DFT results

Within optB88-vdW, Bi_Te (site 1 of 5) in ordered Hf0.75Zr0.25Se0.75Te1.25 (No. 156) (1/20 substitution) is found to have an electronic density of states near the Fermi level (within about 0.4 eV) of 0.229 states/eV per atom.

Within HSE06, a (10-10) slab of SrTe (No. 194) (t_film = 11.9 Å) is found to have an E_vac − E_VBM of 5.6 eV.

Within rVV10, a nanosheet of CoMnSe2 (No. 115) (number of layers: 1) (remark: doubtful) is found to have a work function of 4.4 eV.

Within HSE06, H6KRuY (No. 216) is found to have a calculated widest gap in the density of states around EF of 3.666 eV and a calculated HOMO-LUMO energy gap ΔEHL of 3.666 eV.

Within rev-vdW-DF2, a nanosheet of NbS4W (No. 8) (number of layers: 1) is found to have an electronic density of states near the Fermi level (within about 0.2 eV) of 0.485 states/eV per atom.

Within r2SCAN+D3(BJ), a nanosheet of PtSe6SnV (No. 8) (2 layers thick) (remark: doubtful) is found to have an electron affinity (EA) of 5.7 eV.

A neutral H interstitial in Bi2WO6 (P42/mnm) (36-atom cell, from the pure elements) was studied in r2SCAN, where its formation energy equals 2.1 eV.

Within mBEEF, V_As^0 (3-fold site) in As5La (No. 11) (As-rich case, periodic cell with 36 atoms) (remark: doubtful: it includes the strain energy of another functional's geometry) is found to have a formation energy of 0.5 eV.